DFT results

formula	space group	case	functional	remark	mean atomic volume [A^3/atom]
PtSSb	No. 198	external pressure of 4 GPa	HSE06 hybrid DFT	-	19.3
AlS₂	No. 2	-	PET-OMat-S+D3(BJ) (machine-learned potential)	doubtful: it relaxed to a cell whose proportions differ from the given one's by over 8%	21.3